Task: estimate the DFT (r2SCAN) result for intermetallic BaNiRhCu in R3m, no. 160.
Answer: quadrupole coupling size (Ni) 22.1 MHz, highest NQR line (Ni) 11.0 MHz, field gradient Vzz (Rh) -2.77 ×10²¹ V/m², field gradient's asymmetry (Rh) 0.00, field gradient Vzz (Cu) 4.80 ×10²¹ V/m² and field gradient's asymmetry (Cu) 0.00

Q: What does DFT (r2SCAN) give for scandium ruthenium iridium boride (ScRuIr$_{2}$B) in P4/mmm, no. 123?
A: The states at the Fermi level per eV per atom of its element (Sc 3d) is 0.032, the states at the Fermi level per eV per atom of its element (Ru 4d) is 0.58, the states at the Fermi level per eV per atom of its element (Ir 5d) is 0.32 and the states at the Fermi level per eV per atom of its element (B 2p) is 0.014.

Task: estimate the DFT (r2SCAN) result for Hf$_{4}$C$_{2}$BiS in P$\bar{6}$m2, no. 187.
Answer: formation energy -1.07 eV per atom

Task: estimate the DFT (r2SCAN) result for intermetallic Sc$_{2}$NiCu$_{6}$ in C2/m, no. 12.
Answer: plasma frequency 4.19 eV, rms Fermi velocity 4.90 ×10⁵ m/s, resistivity times mean free path 14.7 ×10⁻¹⁶ Ω m², lowest plasma frequency 3.60 eV, highest plasma frequency 4.74 eV and resistivity times mean free path along best axis 11.8 ×10⁻¹⁶ Ω m²

Task: estimate the DFT (r2SCAN) result for ScTaSn in P4/nmm.
Answer: quadrupole coupling size (Ta) 788 MHz, highest NQR line (Ta) 169 MHz, field gradient Vzz (Sn) -3.78 ×10²¹ V/m² and field gradient's asymmetry (Sn) 0.00

Q: What does DFT (r2SCAN) give for vanadium chromium phosphide (V$_{5}$Cr$_{5}$P$_{6}$) in Amm2, no. 38?
A: The electrons per atom (filled shells, V 3d) is 4.1, the band centre from the Fermi level (filled shells, V 3d) is -2.15 eV, the electrons per atom (filled shells, Cr 3d) is 5.4, the band centre from the Fermi level (filled shells, Cr 3d) is -2.57 eV, the electrons per atom (filled shells, P 3p) is 3.6 and the band centre from the Fermi level (filled shells, P 3p) is -5.46 eV.

Q: What does DFT (r2SCAN) give for Ta6V5Ru in Immm?
A: The nearest neighbours (Ta–V) is 2.72 Å and the nearest neighbours (Ta–Ru) is 2.73 Å.

Q: What does DFT (r2SCAN) give for nickel iridium antimonide (Ni$_{2}$IrSb$_{6}$) in P$\bar{3}$1m, no. 162?
A: The electrons per atom (filled shells, Ni 3d) is 8.9, the band centre from the Fermi level (filled shells, Ni 3d) is -2.44 eV, the electrons per atom (filled shells, Ir 5d) is 8.2, the band centre from the Fermi level (filled shells, Ir 5d) is -2.88 eV, the electrons per atom (filled shells, Sb 5s) is 1.7 and the band centre from the Fermi level (filled shells, Sb 5s) is -9.34 eV.

Q: What does DFT (r2SCAN) give for copper gold antimonide (Cu$_{4}$AuSb) in F$\bar{4}$3m, no. 216?
A: The plasma frequency is 5.58 eV, the rms Fermi velocity is 9.28 ×10⁵ m/s and the resistivity times mean free path is 15.6 ×10⁻¹⁶ Ω m².

Task: estimate the DFT (r2SCAN) result for calcium iridium gallium germanide (Ca$_{2}$Ir$_{2}$GaGe$_{3}$) in Cm, no. 8 (remark: metallic, and in good metals electrons carry most of the heat).
Answer: bulk over shear modulus 1.84, longitudinal sound speed 3.95 km/s, transverse sound speed 2.22 km/s, mean sound speed 2.47 km/s, Debye temperature 276 K and minimum lattice thermal conductivity 0.66 W/(m K)

Task: estimate the DFT (r2SCAN) result for MgZnAl in Imma.
Answer: width of hyperbolic range 0.00 eV and mean interband ε2 from 800 to 2500 nm 77

Q: What does DFT (r2SCAN) give for silver bismuth fluoride (AgBi$_{2}$F$_{8}$) in C2/m, no. 12?
A: The energy above hull is 49 meV/atom, the cohesive energy is 3.53 eV/atom, the density is 7.62 g/cm³ and the formation energy with spin-orbit coupling is -2.101 eV/atom.

Q: What does DFT (r2SCAN) give for lithium thallium chloride (Li$_{3}$TlCl$_{6}$) in R3, no. 146?
A: The electron mass (in the ab plane) is 1.6 m_e and the electron mass (along c) is 1.3 m_e.

Task: estimate the DFT (r2SCAN) result for plutonium germanide (PuGe$_{2}$) in I4$_{1}$/amd, no. 141.
Answer: nearest neighbours (Ge–Ge) 2.47 Å and nearest neighbours (Pu–Ge) 3.14 Å

Task: estimate the DFT (r2SCAN) result for yttrium magnesium germanide (Y$_{2}$Mg$_{2}$Ge$_{3}$) in C2/m, no. 12.
Answer: permittivity at 633 nm (ε1) 5.5 and permittivity at 633 nm (ε2) 18

Task: estimate the DFT (r2SCAN) result for calcium cobalt boride (CaCo$_{2}$B$_{6}$) in Immm, no. 71.
Answer: nearest neighbours (B–B) 1.71 Å, nearest neighbours (Co–B) 2.03 Å and nearest neighbours (Ca–B) 2.72 Å